First-principles data

According to GFN1-xTB (tight binding), neutral Si_i in hexagonal diamond Si [P6_3/mmc] (36 atoms per supercell, pure elements as reference) has an E_form of 2.8 eV.
At the mBJ level, Ag2GaAlO4 [P-3m1] shows a calculated widest gap in the density of states around EF of 1.903 eV and a calculated energy separation between the highest filled and lowest empty states of 1.903 eV.